DFT results

A (132)-oriented surface of SrTi7Ta8C16 (P-1) was studied in r²SCAN, where its E_vac − EF equals 3.40 eV.

CoSi26C27 (F-43m) was studied in r²SCAN, where its incompressibility equals 224 GPa.

Within r²SCAN+rVV10, Ac4InTe3 (Pm-3m) is found to have a theoretical E_gap of 0.00 eV.

The (10-1) surface of K2CoO2 (P21/c) was studied in r²SCAN (remark: on (10−1), C next to Co, H to Co and O), where its kinetic barrier to dissociation of surface-bound CH4 with the r2SCAN meta-GGA equals 1.44 eV, its DFT-r2SCAN reaction barrier for CH4 dissociation starting from the free molecule and clean surface equals 1.309 eV and its transition-state (TS) energy for CH4 splitting at the r2SCAN level equals 1.31 eV.

FeZrF6 (P-1) was studied in r²SCAN+U, where its incompressibility equals 8 GPa.

Within HSE06 with spin-orbit coupling where it matters, over all directions, Ga2Si2O7 (P2_1/c) is found to have an electron effective mass m* of 0.41 m_0.

Within PBEsol, YPd2In (Fm-3m) is found to have an elastic shear modulus of 36 GPa and an elastic modulus of 99 GPa.

beta-Sr2SiO4 (P21/c) was studied in a fit to the RPA's screening (on r²SCAN's bands), where its inverse screening length μ equals 1.42 Å⁻¹.

Within r²SCAN, La2O (P4/mmm) is found to have a heat of formation of -2.01 eV per atom.

mullite-type PrMn2O5 was studied in HSE06 (remark: 4f moments left out), where its net spin moment equals 0.00 μ_B/atom.

The Li(i) defect in rhombohedral LaAlO3 was studied in r²SCAN, against HSE06's band edges, where its EC − ED equals 0.43 eV and its trap depth of the deepest defect level, relative to the nearest band edge equals 0.43 eV.

Within HSE06, CuBSeS (I212121) is found to have a theoretical E_gap of 2.58 eV.

Within r²SCANh, RuGe53 (F-43m) is found to have a volume per atom of 22.6 Å³/atom.

A (411)-oriented surface of Ho3Co4Ga4 (I-43m) (NM calculation) was studied in r²SCAN, where its surface formation energy equals 1.71 J m⁻².

Within r²SCAN+rVV10, a (100)-oriented surface of Sr4GeAs4 (P-43n) (remark: may be polar) is found to have a surface formation energy of 0.65 J m⁻².

NbFeAl (Amm2) was studied in r²SCAN, where its D_calc equals 6.71 g/cm3, its energy above the lowest-energy combination of other phases equals 3 meV/atom, its E_coh per atom equals 5.20 eV per atom and its N(EF) equals 0.57 per eV per atom.

Within r²SCAN, SrMgSi2 (Pnma) is found to have an incompressibility of 57 GPa.

Within r²SCAN, luzonite Ga0.75Al0.25As (P-43m) is found to have an incompressibility of 73 GPa.

Within RPBE, a (113)-oriented surface of Fe5Ni7 (P4/mmm) (slab: large) is found to have a N adsorption energy (RPBE) of -0.19 eV, an O adsorption energy (RPBE) of -0.32 eV and a DFT-RPBE ΔΔE_ads(N − O) of 0.126 eV.

Within r²SCAN+rVV10, the (01-12) surface of ilmenite CdTiO3 (R-3) (against: CdTe) is found to have a semilocal IP of 6.70 eV and an electron affinity (semilocal DFT) of 3.22 eV.

Within HSE06 with spin-orbit coupling, Pb4SnSe5 (R-3m) is found to have a theoretical E_gap of 0.00 eV.

The (11-21) surface of ZrIrSn (P-62m) was studied in r²SCAN, where its surface formation energy equals 1.40 J m⁻².

Within r²SCAN, Tb2PtZn (Fm-3m) is found to have a volume per atom of 21.7 Å³/atom.

Within r²SCAN+rVV10, a (130)-oriented surface of Hf4SiC2 (Cmcm) is found to have a surface formation energy of 2.15 J m⁻².